r²SCAN predicts that wurtzite aluminum monophosphide (pressure: 2 GPa) has a ΔV/V_0 of -2.085 %.

HSE predicts that cadmium mercury sulfide (CdHgS2) (space group No. 115) (pressure: 4 GPa) has a ΔV/V_0 of -5.711 %.

HSE06+D3 gives PCl3 (space group P63) (at 1.5 GPa) a ΔV/V_0 of -18.36 %.

r²SCAN gives In6N3PAs2 (space group No. 157) (pressure: 8 GPa) a ΔV/V_0 of -7.806 %.

r²SCAN predicts that chalcopyrite magnesium silicon diphosphide (pressure: 1.5 GPa) has a ΔV/V_0 of -1.817 %.

HSE predicts that Sr2Se3 (space group I41md) (at 1 GPa) has a ΔV/V_0 of -2.607 %.

r²SCAN predicts that yttrium silver oxide (YAgO2) (space group No. 194) (pressure: 8 GPa) has a ΔV/V_0 of -6.034 %.

r²SCAN predicts that Hg7Se6Te (space group R3m) (at 1.5 GPa) has a ΔV/V_0 of -2.854 %.

r²SCAN gives hafnium indium nitride (Hf2In2N) (space group No. 166) (pressure: 4 GPa) a ΔV/V_0 of -3.087 %.

HSE06+D3 predicts that solid hydrogen peroxide (HO) (space group No. 92) (pressure: 4 GPa) has a ΔV/V_0 of -12.49 %.

r²SCAN predicts that CsRbInGaO4 (space group No. 82) (pressure: 3 GPa) has a ΔV/V_0 of -4.952 %.

HSE gives zircon-type ScVO4 (space group I41/amd) (at 8 GPa) a ΔV/V_0 of -4.317 %.

r²SCAN+rVV10 gives TiHfSSe3 (space group No. 156) (pressure: 1.5 GPa) a ΔV/V_0 of -4.008 %.

r²SCAN+rVV10 predicts that GaSb3STe5 (space group No. 160) (pressure: 1 GPa) has a ΔV/V_0 of -2.813 %.

r²SCAN+D3(BJ) gives Zr3S2Se4 (space group No. 146) (pressure: 0.5 GPa) a ΔV/V_0 of -1.639 %.

HSE gives Mg5CdZn2O8 (space group P4/mmm) (at 10 GPa) a ΔV/V_0 of -5.229 %.

r²SCAN predicts that intermetallic OsGa3 (space group No. 136) (pressure: 6 GPa) has a ΔV/V_0 of -3.976 %.

r²SCAN predicts that GaAlAsSb (space group No. 156) (pressure: 2 GPa) has a ΔV/V_0 of -2.922 %.

r²SCAN predicts that intermetallic Ta2CoAl3 (space group No. 166) (pressure: 7.5 GPa) has a ΔV/V_0 of -3.653 %.

r²SCAN predicts that Ca3Se2Te (space group No. 164) (pressure: 1 GPa) has a ΔV/V_0 of -2.003 %.

r²SCAN gives hafnium titanium niobium nitride (HfTiNbN3) (space group No. 107) (pressure: 4.5 GPa) a ΔV/V_0 of -1.554 %.

r²SCAN+D3(BJ) predicts that Ti2TaS5Se (space group No. 156) (pressure: 3 GPa) has a ΔV/V_0 of -5.923 %.

r²SCAN gives InAl2PAs2 (space group No. 119) (pressure: 1 GPa) a ΔV/V_0 of -1.299 %.

r²SCAN+D3(BJ) predicts that skippenite (Bi2Se2Te) (space group No. 166) (pressure: 6 GPa) has a ΔV/V_0 of -11.05 %.

r²SCAN predicts that intermetallic YPd2Al (space group No. 194) (pressure: 9 GPa) has a ΔV/V_0 of -6.637 %.

r²SCAN predicts that CdZn2S2Se (space group No. 119) (pressure: 1 GPa) has a ΔV/V_0 of -1.420 %.

r²SCAN predicts that magnesium zinc sulfide (MgZnS2) (space group No. 156) (pressure: 8 GPa) has a ΔV/V_0 of -9.103 %.

r²SCAN predicts that Sr4SbPBr2 (space group I-4m2) (at 4 GPa) has a ΔV/V_0 of -10.42 %.

HSE predicts that SiGe7 (space group No. 115) (pressure: 8 GPa) has a ΔV/V_0 of -8.287 %.

r²SCAN gives CaZn3SeTe3 (space group No. 160) (pressure: 6 GPa) a ΔV/V_0 of -10.16 %.

r²SCAN+rVV10 gives 3R graphite (carbon) (pressure: 1.5 GPa) a ΔV/V_0 of -3.006 %.

HSE gives SrRuTeO6 (space group No. 149) (pressure: 20 GPa) a ΔV/V_0 of -14.41 %.